Simulation summary

At the r2SCAN level, the 12 O atoms (those within 4 Å of the defect) at an O vacancy holding one H (charge +1; as H on metal; the missing O was bonded to 1 Ga and 2 Zn; nearest metals Ga at 1.9 Å, Zn at 2.1 Å, Zn at 2.2 Å, Zn at 3.0 Å and Ga at 3.0 Å) in reduced-density amorphous InGaZnO₄ (ρ = 5.24 g cm⁻³) (remark: not checked against measurements; a learned potential made the glass; includes a lasting rearrangement of the glass; without the cell's charged background, about 0.2 eV higher per unit of positive charge) shows a mean initial-state O 1s binding-energy shift (relative to the same atoms without the defect) of 0.22 eV.